SiO₂(101) (α-cristobalite, 4.9 single silanols/nm²), band of the antisymmetric Si-C stretch of CH3 bonded to Si (mixed with the motion of the slab's own bonds; rock of CH3 bonded to Si; 2 modes per cell) at the reacting site before the step O-SiMe3* + HfCl4 → O-HfCl3* + SiMe3Cl (earlier: SiMe3(NMe2) binds at O-H and loses NMe2 as HNMe2), 1.6 nm² surface cell | r2SCAN+rVV10 (remark: not checked against measurements; less sure, as it couples to atoms that were held) | surface-normal component of the infrared intensity per cell 0.4 km/mol
Si (001) (2×1 phase, H-capped elsewhere), band of the scissor of NH2 bonded to Ge (one mode per cell) at the reacting site after the step NH3(g) → NH2* + H* (at the two atoms of one dimer (bare Ge and bare Ge)), 2.4 nm² surface cell | DFT (PBEsol) (remark: not checked against measurements; the product may have lower forms) | surface-normal component of the infrared intensity per cell 3.0 km/mol
β-Si₃N₄(0001) with 6.0 NH₂/nm² and 6.0 NH/nm², band of the free N-H stretch of hydrogen-bonded NH2 bonded to Si (one mode per cell) at the reacting site before the step N-HfCl(NH2)2* + NH3 → N-Hf(NH2)3* + HCl (earlier: HfCl4 binds at N-H and loses Cl as HCl, then NH3 replaces the grafted group's Cl with NH2, releasing HCl (twice)), 1.5 nm² surface cell | DFT (PBEsol) (remark: not checked against measurements; rough, from few k-points) | in-plane IR intensity per cell (x + y) 32 km/mol